At the LDA level, Ni₂In₃Sn (Pn3̄m, no. 224) shows a theoretical energy gap of 0.00 eV.

At the PET-OMat-S (machine-learned potential) level, V3Mn2Fe (P4/mmm) shows a compression modulus of 215 GPa.

According to rev-vdW-DF2, Pt3Sb2 (Ibam) has a near-Fermi-level density of states (DOS, window half-width ≈ 0.2 eV) of 0.308 states/eV per atom.

At the MACE-MPA-0+D3(BJ) (machine-learned potential) level, AlIn₃O₄ (Amm2, no. 38) shows a G_VRH of 24.55 GPa, a modulus of elasticity (Hill average) of 67.42 GPa, a largest normal-mode wavenumber at the simulation cell's Brillouin-zone center of 566.7 cm-1, a ΔH_mix relative to InO (I4/mmm) and AlO (I4/mmm) of -8.159 meV atom⁻¹, a Poisson's ratio (Hill) of 0.373 and a polycrystalline longitudinal sound velocity of 4.780 km/s.

At the HSE06 level, an Ag_Ru center (site 3 of 4) in Ru₇Rh₂Pt (P6̄m2, no. 187) (14.3% Ag-doped) shows a near-Fermi-level density of states (DOS, window half-width ≈ 0.4 eV) of 0.738 states/eV per atom.

According to SCAN, the (112̄0) Mg₄CdTe₅ surface (R3m, no. 160) (slab thickness = 4.6 Å) has a conduction band minimum below the vacuum level of 2.98 eV.

At the r2SCAN-L level, the (001) surface of Ti5NbRu6 (Immm) (19.5 Å film) (remark: doubtful: it includes the strain energy of another functional's geometry) shows a surface formation energy of 2.48 J/m^2.

According to N12, the (112̄0) KLiTlSb surface (R3m, no. 160) (slab thickness = 7.1 Å) has a theoretical minimum vertical band gap of 0.453 eV.